First-principles data

Calculations on Co<sub>4</sub>In<sub>3</sub>Sn<sub>3</sub> (P2/c, no. 13) with DFT-r2SCAN yield an energy of formation of 0.1 eV per atom. Calculations on TiCo<sub>2</sub> (I4<sub>1</sub>/amd, no. 141) with DFT-r2SCAN (remark: doubtful) yield an energy of formation of -0.2 eV per atom. With BLYP, we obtain for FeCoSe<sub>3</sub> (Cmc2<sub>1</sub>, no. 36) (remark: doubtful: it includes the strain energy of another functional's geometry) an energy of formation of 0.0 eV per atom. Calculations on TiAuF<sub>6</sub> (Fm-3m, no. 225) with DFT (LDA) (remark: doubtful: it includes the strain energy of another functional's geometry) yield an energy of formation of -2.5 eV per atom. Calculations on PbCa<sub>3</sub>O<sub>4</sub> (Pm-3m, no. 221) with DFT-r2SCAN yield an energy of formation of -2.7 eV per atom. Calculations on LaAuSi (P63mc) with DFT-PBEsol yield an energy of formation of -0.9 eV per atom. With DFT-HSE06, we obtain for ZrSnSi<sub>6</sub>C<sub>4</sub>Ge<sub>4</sub> (Amm2, no. 38) (remark: doubtful: it includes the strain energy of another functional's geometry) an energy of formation of 0.3 eV per atom. With DFT-r2SCAN, we obtain for CoGe (F-43m, no. 216) an energy of formation of 0.7 eV per atom. Calculations on TaCl3Br (C2/m) with SevenNet-0+D3(BJ) (machine-learned potential) yield an energy of formation of -1.4 eV per atom. Calculations on V<sub>2</sub>Sn<sub>3</sub>S<sub>6</sub>Se<sub>4</sub> (P3m1, no. 156) with r²SCAN+D3(BJ) yield an energy of formation of -0.6 eV per atom. With optPBE-vdW, we obtain for ordered NbS<sub>0.5</sub>Se<sub>0.5</sub>Te (P3m1, no. 156) (P3m1 order with 20% unlike pairs) (remark: doubtful: it includes the strain energy of another functional's geometry) an energy of formation of -0.7 eV per atom. Calculations on TiMoReS<sub>6</sub> (Cm, no. 8) with rev-vdW-DF2 yield an energy of formation of -1.0 eV per atom. With PET-OMat-S (machine-learned potential), we obtain for GdNb<sub>2</sub>Al<sub>4</sub> (I4/mmm, no. 139) an energy of formation of -0.4 eV per atom. Calculations on MoCo<sub>3</sub>NiSi<sub>7</sub> (Pmm2, no. 25) with DFT-PBEsol yield an energy of formation of -0.5 eV per atom. Calculations on CsOsBr6 (R-3m) with BLYP yield an energy of formation of -0.8 eV per atom. Calculations on AgAl5 (P4/mmm) with DFT-HSE06 (remark: doubtful: it includes the strain energy of another functional's geometry) yield an energy of formation of 0.0 eV per atom. With DFT-PBEsol, we obtain for TaV<sub>3</sub>Ir<sub>2</sub>Co<sub>4</sub> (Pmc2<sub>1</sub>, no. 26) an energy of formation of -0.3 eV per atom. Calculations on ZrRuFeSi (F-43m, no. 216) with MS2 (remark: doubtful: it includes the strain energy of another functional's geometry) yield an energy of formation of -0.6 eV per atom. With MS2, we obtain for Hf2WS2Se4 (P3m1) (remark: doubtful: it includes the strain energy of another functional's geometry) an energy of formation of -1.0 eV per atom. With mBEEF, we obtain for Ti<sub>3</sub>Au<sub>5</sub> (P4/mmm, no. 123) (remark: doubtful: it includes the strain energy of another functional's geometry) an energy of formation of -0.6 eV per atom. With PBEsol+D3(BJ), we obtain for Zn<sub>6</sub>S<sub>3</sub>Se<sub>2</sub>Te (R3m, no. 160) (remark: doubtful: it includes the strain energy of another functional's geometry) an energy of formation of -0.6 eV per atom. Calculations on ordered Zn<sub>0.2</sub>Hg<sub>0.8</sub>S<sub>0.4</sub>Se<sub>0.6</sub> (Imm2, no. 44) with PET-MAD-S 1.6 (machine-learned potential) yield an energy of formation of -0.4 eV per atom. Calculations on Cs<sub>2</sub>FeF<sub>5</sub> (P4/mmm, no. 123) with DFT-r2SCAN yield an energy of formation of -2.9 eV per atom. With DFT-r2SCAN, we obtain for Ce<sub>2</sub>IrGe (P2<sub>1</sub>/m, no. 11) (remark: doubtful: it includes the strain energy of another functional's geometry) an energy of formation of -0.8 eV per atom.